First-principles data

r2SCAN+rVV10 run on rhombohedral YAg₃Cl₆ in R3̄ finished: nearest neighbours (Ag–Cl) = 2.63 Å, nearest neighbours (Y–Cl) = 2.64 Å
r²SCAN run on cubic TiMnRuIr in F4̄3m finished: nearest neighbours (Mn–Ru) = 2.64 Å, nearest neighbours (Ti–Ir) = 2.64 Å, nearest neighbours (Ti–Ru) = 2.64 Å
r²SCAN run on Sc3Au2Zn2 in Cmmm finished: nearest neighbours (Zn–Zn) = 2.41 Å, nearest neighbours (Au–Zn) = 2.68 Å, nearest neighbours (Sc–Zn) = 2.83 Å, nearest neighbours (Sc–Au) = 3.00 Å
r²SCAN run on rhombohedral Ra₂EuB₆O₁₂ in R3̄ finished: nearest neighbours (B–O) = 1.32 Å, nearest neighbours (Eu–O) = 2.50 Å, nearest neighbours (Ra–O) = 2.88 Å
r2SCAN+rVV10 run on SrPdBr5 in C2/c finished: nearest neighbours (Pd–Br) = 2.46 Å, nearest neighbours (Sr–Br) = 3.05 Å
r²SCAN run on tetragonal CaScSn₆ in P4/mmm finished: nearest neighbours (Sc–Sn) = 3.23 Å, nearest neighbours (Sn–Sn) = 3.23 Å, nearest neighbours (Ca–Sn) = 3.32 Å
r2SCAN+U run on tetragonal Tl₂Ba₄Cu₂HgO₁₀ in I4/mmm finished: nearest neighbours (Cu–O) = 1.94 Å, nearest neighbours (Hg–O) = 1.97 Å, nearest neighbours (Tl–O) = 1.98 Å, nearest neighbours (Ba–O) = 2.70 Å
r²SCAN run on cubic Sr₃Ir₄Sn₁₃ in Pm3̄n finished: nearest neighbours (Ir–Sn) = 2.69 Å, nearest neighbours (Sn–Sn) = 3.01 Å, nearest neighbours (Sr–Sn) = 3.47 Å
r²SCAN run on tetragonal MgMnCu₄Ga₂ in P4/mmm finished: nearest neighbours (Cu–Ga) = 2.56 Å, nearest neighbours (Mn–Cu) = 2.56 Å, nearest neighbours (Mg–Cu) = 2.62 Å
r²SCAN run on rhombohedral NaAg₂Be₂F₇ in R32 finished: nearest neighbours (Be–F) = 1.53 Å, nearest neighbours (Na–F) = 2.29 Å, nearest neighbours (Ag–F) = 2.47 Å
r²SCAN run on orthorhombic CaYPt₂Ga₄ in Amm2 finished: nearest neighbours (Pt–Ga) = 2.61 Å, nearest neighbours (Ga–Ga) = 2.62 Å, nearest neighbours (Ca–Pt) = 2.92 Å, nearest neighbours (Y–Pt) = 2.93 Å
r2SCAN+U run on NiSO4 in Cmcm finished: nearest neighbours (S–O) = 1.46 Å, nearest neighbours (Ni–O) = 2.01 Å
r²SCAN run on orthorhombic ordered TiGe₀.₅Si₀.₅ in Amm2 finished: nearest neighbours (Ge–Si) = 2.46 Å, nearest neighbours (Ti–Si) = 2.53 Å, nearest neighbours (Ti–Ge) = 2.57 Å
r2SCAN+rVV10 run on triclinic C₆H₆I₂N₂O in P1̄ finished: nearest neighbours (I–I) = 2.84 Å
r2SCAN+U+rVV10 run on rhombohedral Ag₆NiCl₁₂ in R3̄ finished: nearest neighbours (Ni–Cl) = 2.40 Å, nearest neighbours (Ag–Cl) = 2.45 Å
r²SCAN run on La6AgAu in I4/mmm finished: nearest neighbours (La–Ag) = 3.28 Å, nearest neighbours (La–Au) = 3.28 Å, nearest neighbours (La–La) = 3.71 Å